DFT results

Ba2GeP2(11-1) slab (space group P21/c) by r2SCAN -> surface energy 0.5 J m⁻²
BiAgS2 (space group R-3m) by r²SCAN+D4 -> density 7.22 g/cm^3, energy relative to competing phases 0 meV/atom; vs observed: BiAgS2 (matildite, P-3m1): density = 6.99 g/cm³ (calculated from cell, X-ray)
Gd3Mo6SbO24 (space group P1) by r2SCAN -> density 5.44 g/cm^3, energy relative to competing phases 17 meV/atom, energy of cohesion 5.91 eV per atom
GaPt4Fe3(111) slab (space group Pmmm) by r2SCAN -> surface energy 1.8 J m⁻²